{"compound": "Ti-Pt-Zn compound TiPtZn", "space_group": "P-62m, No. 189", "method": "r2SCAN meta-GGA", "400–700 nm absorption cross section per volume of a sphere in water in the small-particle limit [μm²/μm³]": 14, "700–1350 nm absorption cross section per volume of a sphere in water in the small-particle limit [μm²/μm³]": 4.2}
{"compound": "K4NaU3O12", "space_group": "Im-3m", "method": "r2SCAN meta-GGA", "400–700 nm absorption cross section per volume of a sphere in water in the small-particle limit [μm²/μm³]": 2.3, "700–1350 nm absorption cross section per volume of a sphere in water in the small-particle limit [μm²/μm³]": 1.4}
{"compound": "Sr-Zn-Ga compound Sr2Zn2Ga3", "space_group": "C2/m, No. 12", "method": "r2SCAN meta-GGA", "400–700 nm absorption cross section per volume of a sphere in water in the small-particle limit [μm²/μm³]": 18, "700–1350 nm absorption cross section per volume of a sphere in water in the small-particle limit [μm²/μm³]": 6.2}
{"compound": "La-Ag-Ga compound LaAg3Ga3", "space_group": "P21/m, No. 11", "method": "r2SCAN meta-GGA", "400–700 nm absorption cross section per volume of a sphere in water in the small-particle limit [μm²/μm³]": 16, "700–1350 nm absorption cross section per volume of a sphere in water in the small-particle limit [μm²/μm³]": 4.9}
{"compound": "VGeAs", "space_group": "P4/nmm, No. 129", "method": "r2SCAN meta-GGA", "400–700 nm absorption cross section per volume of a sphere in water in the small-particle limit [μm²/μm³]": 5.8, "700–1350 nm absorption cross section per volume of a sphere in water in the small-particle limit [μm²/μm³]": 2.2}
{"compound": "La-Ir-Pt compound La6IrPt5", "space_group": "C2/m, No. 12", "method": "r2SCAN meta-GGA", "400–700 nm absorption cross section per volume of a sphere in water in the small-particle limit [μm²/μm³]": 15, "700–1350 nm absorption cross section per volume of a sphere in water in the small-particle limit [μm²/μm³]": 6.2}
{"compound": "Mg-Cu-Au compound Mg5CuAu4", "space_group": "P4/mmm, No. 123", "method": "r2SCAN meta-GGA", "400–700 nm absorption cross section per volume of a sphere in water in the small-particle limit [μm²/μm³]": 8.1, "700–1350 nm absorption cross section per volume of a sphere in water in the small-particle limit [μm²/μm³]": 2.2}
{"compound": "Y-Mg-Cu-Zn compound Y3Mg3CuZn2", "space_group": "P-62m, No. 189", "method": "r2SCAN meta-GGA", "400–700 nm absorption cross section per volume of a sphere in water in the small-particle limit [μm²/μm³]": 24, "700–1350 nm absorption cross section per volume of a sphere in water in the small-particle limit [μm²/μm³]": 5.4}
{"compound": "MgCuSi2As4", "space_group": "I-4, No. 82", "method": "r2SCAN meta-GGA", "400–700 nm absorption cross section per volume of a sphere in water in the small-particle limit [μm²/μm³]": 5.4, "700–1350 nm absorption cross section per volume of a sphere in water in the small-particle limit [μm²/μm³]": 8.9}
{"compound": "barium gallium germanide Ba2Ga5Ge3", "space_group": "P-4m2, No. 115", "method": "r2SCAN meta-GGA", "400–700 nm absorption cross section per volume of a sphere in water in the small-particle limit [μm²/μm³]": 11, "700–1350 nm absorption cross section per volume of a sphere in water in the small-particle limit [μm²/μm³]": 3.6}
{"compound": "SrAgF6", "space_group": "R-3m", "method": "r2SCAN meta-GGA", "400–700 nm absorption cross section per volume of a sphere in water in the small-particle limit [μm²/μm³]": 11, "700–1350 nm absorption cross section per volume of a sphere in water in the small-particle limit [μm²/μm³]": 6.3}
{"compound": "tantalum ruthenium boride TaRuB", "space_group": "Pmma, No. 51", "method": "r2SCAN meta-GGA", "400–700 nm absorption cross section per volume of a sphere in water in the small-particle limit [μm²/μm³]": 8.2, "700–1350 nm absorption cross section per volume of a sphere in water in the small-particle limit [μm²/μm³]": 3.4}
{"compound": "Ce2Ni3BeSi4", "space_group": "P-4m2", "method": "r2SCAN meta-GGA", "400–700 nm absorption cross section per volume of a sphere in water in the small-particle limit [μm²/μm³]": 15, "700–1350 nm absorption cross section per volume of a sphere in water in the small-particle limit [μm²/μm³]": 4.8}
{"compound": "scandium cobalt silicide Sc3Co2Si7", "space_group": "Cmmm, No. 65", "method": "r2SCAN meta-GGA", "400–700 nm absorption cross section per volume of a sphere in water in the small-particle limit [μm²/μm³]": 13, "700–1350 nm absorption cross section per volume of a sphere in water in the small-particle limit [μm²/μm³]": 5.1}
{"compound": "Rh4SnSi3", "space_group": "Pm", "method": "r2SCAN meta-GGA", "400–700 nm absorption cross section per volume of a sphere in water in the small-particle limit [μm²/μm³]": 10, "700–1350 nm absorption cross section per volume of a sphere in water in the small-particle limit [μm²/μm³]": 5.1}
{"compound": "Y-Ir-Pd compound Y5IrPd4", "space_group": "P4/mmm, No. 123", "method": "r2SCAN meta-GGA", "400–700 nm absorption cross section per volume of a sphere in water in the small-particle limit [μm²/μm³]": 30, "700–1350 nm absorption cross section per volume of a sphere in water in the small-particle limit [μm²/μm³]": 7.4}
{"compound": "Co4Be3B", "space_group": "P4/mmm", "method": "r2SCAN meta-GGA", "400–700 nm absorption cross section per volume of a sphere in water in the small-particle limit [μm²/μm³]": 16, "700–1350 nm absorption cross section per volume of a sphere in water in the small-particle limit [μm²/μm³]": 7.5}
{"compound": "titanium chromium boride Ti2CrB6", "space_group": "P6/mmm, No. 191", "method": "r2SCAN meta-GGA", "400–700 nm absorption cross section per volume of a sphere in water in the small-particle limit [μm²/μm³]": 15, "700–1350 nm absorption cross section per volume of a sphere in water in the small-particle limit [μm²/μm³]": 4.5}
{"compound": "Y2PtAl3", "space_group": "R-3m", "method": "r2SCAN meta-GGA", "400–700 nm absorption cross section per volume of a sphere in water in the small-particle limit [μm²/μm³]": 22, "700–1350 nm absorption cross section per volume of a sphere in water in the small-particle limit [μm²/μm³]": 5.2}
{"compound": "strontium platinum arsenide SrPt5As2", "space_group": "Immm, No. 71", "method": "r2SCAN meta-GGA", "400–700 nm absorption cross section per volume of a sphere in water in the small-particle limit [μm²/μm³]": 18, "700–1350 nm absorption cross section per volume of a sphere in water in the small-particle limit [μm²/μm³]": 6.6}
{"compound": "yttrium platinum germanide Y2PtGe3", "space_group": "Fmmm, No. 69", "method": "r2SCAN meta-GGA", "400–700 nm absorption cross section per volume of a sphere in water in the small-particle limit [μm²/μm³]": 13, "700–1350 nm absorption cross section per volume of a sphere in water in the small-particle limit [μm²/μm³]": 5.1}
{"compound": "Nb8RhSi2Sb4", "space_group": "I-42m, No. 121", "method": "r2SCAN meta-GGA", "400–700 nm absorption cross section per volume of a sphere in water in the small-particle limit [μm²/μm³]": 13, "700–1350 nm absorption cross section per volume of a sphere in water in the small-particle limit [μm²/μm³]": 4.0}
{"compound": "Mg-In compound Mg3In", "space_group": "I4/mmm, No. 139", "method": "r2SCAN meta-GGA", "400–700 nm absorption cross section per volume of a sphere in water in the small-particle limit [μm²/μm³]": 5.9, "700–1350 nm absorption cross section per volume of a sphere in water in the small-particle limit [μm²/μm³]": 1.6}
{"compound": "PdAu2Bi", "space_group": "F-43m", "method": "r2SCAN meta-GGA", "400–700 nm absorption cross section per volume of a sphere in water in the small-particle limit [μm²/μm³]": 15, "700–1350 nm absorption cross section per volume of a sphere in water in the small-particle limit [μm²/μm³]": 4.8}
{"compound": "barium strontium platinum antimonide Ba2SrPt4Sb3", "space_group": "P-4m2, No. 115", "method": "r2SCAN+rVV10", "400–700 nm absorption cross section per volume of a sphere in water in the small-particle limit [μm²/μm³]": 18, "700–1350 nm absorption cross section per volume of a sphere in water in the small-particle limit [μm²/μm³]": 6.8}
{"compound": "Ca-Pd-Ga-Sn compound Ca2Pd4GaSn3", "space_group": "P-4m2, No. 115", "method": "r2SCAN meta-GGA", "400–700 nm absorption cross section per volume of a sphere in water in the small-particle limit [μm²/μm³]": 38, "700–1350 nm absorption cross section per volume of a sphere in water in the small-particle limit [μm²/μm³]": 4.3}
{"compound": "Mg-In-Bi compound Mg6InBi", "space_group": "P4/mmm, No. 123", "method": "r2SCAN meta-GGA", "400–700 nm absorption cross section per volume of a sphere in water in the small-particle limit [μm²/μm³]": 9.3, "700–1350 nm absorption cross section per volume of a sphere in water in the small-particle limit [μm²/μm³]": 3.4}
{"compound": "Ca2Rh3IrGa4", "space_group": "P-4m2", "method": "r2SCAN meta-GGA", "400–700 nm absorption cross section per volume of a sphere in water in the small-particle limit [μm²/μm³]": 20, "700–1350 nm absorption cross section per volume of a sphere in water in the small-particle limit [μm²/μm³]": 5.0}
{"compound": "scandium iron platinum carbide Sc2FePtC", "space_group": "P4/mmm, No. 123", "method": "r2SCAN meta-GGA", "400–700 nm absorption cross section per volume of a sphere in water in the small-particle limit [μm²/μm³]": 17, "700–1350 nm absorption cross section per volume of a sphere in water in the small-particle limit [μm²/μm³]": 7.7}
{"compound": "zirconium copper arsenide ZrCuAs2", "space_group": "P4/nmm, No. 129", "method": "r2SCAN meta-GGA", "400–700 nm absorption cross section per volume of a sphere in water in the small-particle limit [μm²/μm³]": 13, "700–1350 nm absorption cross section per volume of a sphere in water in the small-particle limit [μm²/μm³]": 4.1}
{"compound": "Mg9InBi2", "space_group": "P4/mmm", "method": "r2SCAN meta-GGA", "400–700 nm absorption cross section per volume of a sphere in water in the small-particle limit [μm²/μm³]": 10, "700–1350 nm absorption cross section per volume of a sphere in water in the small-particle limit [μm²/μm³]": 3.6}
{"compound": "La-Mg-Ni-Ir compound La2Mg4NiIr", "space_group": "Amm2, No. 38", "method": "r2SCAN meta-GGA", "400–700 nm absorption cross section per volume of a sphere in water in the small-particle limit [μm²/μm³]": 16, "700–1350 nm absorption cross section per volume of a sphere in water in the small-particle limit [μm²/μm³]": 5.7}